HSEsol gives Ca2AuO2Br (R-3m) a calculated VBM–CBM gap of 4.04 eV.

HISS predicts that CdZn2SeTe2 (P2) has a calculated VBM–CBM gap of 1.41 eV.

HSE06 gives Y2PbSnO6 (R-3) (lattice fixed to that of La2PbSnO6) a calculated VBM–CBM gap of 4.08 eV.

HSE06 predicts that SrMg2H6 (P-31m) (-1.5% isotropic strain within the (11-20) plane) has a calculated VBM–CBM gap of 3.99 eV.

GW (G₀W₀@r²SCAN) gives indium(II) selenide (Cm) a calculated VBM–CBM gap of 1.29 eV. In the lab, InSe (phase not stated) shows a band gap of 1.19 eV (single crystal, 293 K).

sX-LDA predicts that SnGeS4 (I-4) (+3% isotropic strain within the (100) plane) has a calculated VBM–CBM gap of 2.73 eV.

PBEsol gives NaO2Cl (C2/c) ([001] axis strained uniaxially by +1%) a calculated VBM–CBM gap of 2.38 eV.

HSE06 predicts that Au3Ag2 (C2/m) (-2.4% isotropic strain within the (001) plane) has a calculated VBM–CBM gap of 0.00 eV.